First-principles data

gaseous AsH(SMe), name: hydrido(methanethiolato)arsenic | ωB97M-V//ωB97X-D3(BJ) (remark: not checked against measurements) | EA_adiab 1.34 eV
gaseous C2HF3, name: trifluoroethylene | B2GP-PLYP-D3(BJ)//ωB97X-D3(BJ) (remark: the ion is at best metastable) | EA_adiab -0.63 eV